{"formula": "InGaN2(11-20) surface", "sg": "No. 156", "case": "8.4 Å thick layer", "xc": "WC", "remark": "doubtful: it includes the strain energy of another functional's geometry", "E_surf [J/m^2]": 1.4}
{"formula": "TiMoN2", "sg": "P-3m1", "case": "(10-10) surface, 9.9 Å film", "xc": "PET-MAD-S 1.6 (machine-learned potential)", "E_surf [J/m^2]": 1.9}
{"formula": "Cu2Al3(0001) surface", "sg": "No. 164", "case": "15.2 Å thick layer", "xc": "EAM (force field)", "E_surf [J/m^2]": 1.0}
{"formula": "monteponite (CdO)", "case": "(001) slab, 11.8 Å thick layer", "xc": "AM05", "remark": "doubtful: it includes the strain energy of another functional's geometry", "E_surf [J/m^2]": 0.7, "experimental value": "CdO (Fm-3m): mean surface energy 0.5 J/m² (rough surface enthalpy from heat of dissolution of powder, heat of solution calorimetry)"}
{"formula": "TiNiGe(010) surface", "sg": "No. 62", "case": "7.4 Å thick layer", "xc": "DFT-PBE", "remark": "doubtful: it includes the strain energy of another functional's geometry", "E_surf [J/m^2]": 2.2}
{"formula": "MgGeN2", "sg": "R-3m", "case": "(11-20) surface, 8.9 Å film", "xc": "PET-OMat-S (machine-learned potential)", "E_surf [J/m^2]": 1.8}
{"formula": "HfWC", "sg": "P3m1", "case": "(11-20) surface, 4.6 Å film", "xc": "PW91", "remark": "doubtful: it includes the strain energy of another functional's geometry", "E_surf [J/m^2]": 3.0}
{"formula": "SnGeSiN4(010) surface", "sg": "No. 11", "case": "4.7 Å thick layer", "xc": "r2SCAN+D3(BJ)", "remark": "doubtful: it includes the strain energy of another functional's geometry", "E_surf [J/m^2]": 2.4}
{"formula": "TaNbAsP", "sg": "Imm2", "case": "(010) surface, 6.8 Å film", "xc": "r2SCAN+rVV10", "remark": "doubtful: it includes the strain energy of another functional's geometry", "E_surf [J/m^2]": 2.8}
{"formula": "rutile-type IrO2(100) surface", "case": "9.1 Å thick layer", "xc": "DFT-PBE", "E_surf [J/m^2]": 2.0}
{"formula": "B11 TiCu(101) surface", "case": "13.8 Å thick layer", "xc": "DFT-PBEsol", "remark": "doubtful: it includes the strain energy of another functional's geometry", "E_surf [J/m^2]": 2.4}
{"formula": "MnSnGe(100) surface", "sg": "No. 129", "case": "6.5 Å thick layer", "xc": "WC", "remark": "not the ground state; doubtful: it includes the strain energy of another functional's geometry", "E_surf [J/m^2]": 0.9}
{"formula": "NiSi2(111) surface", "sg": "No. 225", "case": "18.7 Å thick layer", "xc": "DFT-PBE", "remark": "doubtful: it includes the strain energy of another functional's geometry", "E_surf [J/m^2]": 1.0}
{"formula": "ZrGa2-type TiAl2(010) surface", "case": "17.9 Å thick layer", "xc": "DFT (LDA)", "E_surf [J/m^2]": 1.8}
{"formula": "L12 Ni3Fe(111) surface", "sg": "No. 221", "case": "6.0 Å thick layer", "xc": "EAM (force field)", "E_surf [J/m^2]": 1.7}
{"formula": "Sn2SSe(100) surface", "sg": "No. 31", "case": "4.1 Å thick layer", "xc": "SevenNet-0 (machine-learned potential)", "E_surf [J/m^2]": 0.2}
{"formula": "SrMgSeTe", "sg": "R3m", "case": "(11-20) surface, 8.7 Å film", "xc": "MACE-MPA-0 (machine-learned potential)", "E_surf [J/m^2]": 0.4}
{"formula": "MgPbCSe(11-20) surface", "sg": "No. 160", "case": "3.9 Å thick layer", "xc": "DFT-PBEsol", "E_surf [J/m^2]": 0.5}
{"formula": "Cs2KRbS6(010) surface", "sg": "No. 8", "case": "7.6 Å thick layer", "xc": "DFT-PBEsol", "E_surf [J/m^2]": 0.2}
{"formula": "delta′-Ti2N", "sg": "I41/amd", "case": "(101) surface, 11.2 Å film", "xc": "PW91", "remark": "doubtful: it includes the strain energy of another functional's geometry", "E_surf [J/m^2]": 2.6}
{"formula": "InGaS3(010) surface", "sg": "No. 9", "case": "13.3 Å thick layer", "xc": "AM05", "remark": "doubtful: it includes the strain energy of another functional's geometry", "E_surf [J/m^2]": 0.4}
{"formula": "Sn2Sb2Se5(010) surface", "sg": "No. 8", "case": "11.8 Å thick layer", "xc": "DFT-PBE", "E_surf [J/m^2]": 0.1}
{"formula": "Al2AsSb", "sg": "P3m1", "case": "(11-20) surface, 6.3 Å film", "xc": "PET-OMat-S (machine-learned potential)", "E_surf [J/m^2]": 0.5}
{"formula": "θ-Al2O3(100) surface", "case": "5.8 Å thick layer", "xc": "DFT (LDA)", "remark": "doubtful: it includes the strain energy of another functional's geometry", "E_surf [J/m^2]": 0.9, "experimental value": "Al2O3 (phase not stated): mean surface energy 0.905 J/m² (polycrystal)"}
{"formula": "orthorhombic SrSnO3", "sg": "Pnma", "case": "(001) surface, 5.8 Å film", "xc": "rigid-ion Morse (force field)", "E_surf [J/m^2]": 1.6}
{"formula": "Zn2SSe(11-20) surface", "sg": "No. 156", "case": "3.8 Å thick layer", "xc": "DFT (LDA)", "E_surf [J/m^2]": 0.5}
{"formula": "B2 TiOs", "sg": "Pm-3m", "case": "(110) surface, 13.0 Å film", "xc": "DFT-PBEsol", "E_surf [J/m^2]": 3.2}
{"formula": "GaAl4P5(100) surface", "sg": "No. 82", "case": "13.0 Å thick layer", "xc": "PET-OMat-S (machine-learned potential)", "E_surf [J/m^2]": 1.4}
{"formula": "GaAlO3(0001) surface", "sg": "No. 148", "case": "4.5 Å thick layer", "xc": "MACE-MPA-0+D3(BJ) (machine-learned potential)", "E_surf [J/m^2]": 1.5}
{"formula": "AuSn2(111) surface", "sg": "No. 225", "case": "3.9 Å thick layer", "xc": "r2SCAN+SOC", "remark": "doubtful: it includes the strain energy of another functional's geometry", "E_surf [J/m^2]": 0.4}
{"formula": "GeSiN2O", "sg": "P21", "case": "(100) surface, 14.4 Å film", "xc": "DFT-PBEsol", "E_surf [J/m^2]": 1.7}
{"formula": "RuPb2(100) surface", "sg": "No. 136", "case": "16.8 Å thick layer", "xc": "DFT-PBE", "remark": "doubtful: it includes the strain energy of another functional's geometry", "E_surf [J/m^2]": 0.9}